Compound	System	Theory	Remark	Result
α-cristobalite SiO2(101) surface with 4.9 single silanol groups per nm²	band of the umbrella of CH3 bonded to O (3 modes per cell) at the reacting site before the step O-Hf(OMe)3* → O-HfH(OMe)2* + H2C=O (earlier: Hf(OMe)4 monomer binds at O-H and loses OMe as MeOH), computational cell 1.6 nm² in area	rev-vdW-DF2	such values missed their lab check in r2SCAN+rVV10	intensity-weighted harmonic frequency ΣI_iω_i/ΣI_i 1427 cm^-1
Ru(0001), with a quarter layer of O in hcp hollows (2×2)	band of the antisymmetric Hf-N stretch of N bonded to two C and Hf (mixed with the skeletal bend at N bonded to two C and Hf; rock of CH3 bonded to N; one mode per cell) at the reacting site after the step Hf(NMe2)4 → Hf(NMe2)3* + NMe2*, computational cell 1.0 nm² in area	DFT-PBEsol	such values missed their lab check in r2SCAN+rVV10; the product may have lower forms	harm. freq. 511 cm^-1
baddeleyite-type hafnium oxide	Sc–Si defect pair (ScHf–SiHf), charge -2, C1 symmetry, local vibrational mode: the highest of 2, mainly a stretch of O-Si	DFT (r2SCAN)	its lab check passed, but had no case like this	harm. freq. 902 cm^-1; harmonic vibrational frequency with silicon-30 substituted for the defect's silicon-28 atom 897 cm^-1; harmonic vibrational frequency with ¹⁸O substituted for ¹⁶O at an O site 1.65 Å from the defect Si atom 867 cm^-1